DFT results

Crystal	Case	Method	Remark	Quadrupole coupling C_Q of ¹⁷O [MHz]	Field-gradient asymmetry η
low-density amorphous InGaZnO₄ (4.75 g/cm³)	O atom (bonded to 3 In; 2.87 Å from the defect) at interstitial H (charge -1; as a hydroxyl; nearest metals In at 2.5 Å, Zn at 2.5 Å, In at 2.8 Å, Ga at 2.9 Å and In at 3.0 Å)	DFT-r2SCAN	such values missed their lab check; a learned potential made the glass; metals trap two of the electrons, and in HSE06 such forms are almost never as stable as charge +1	5.28	0.43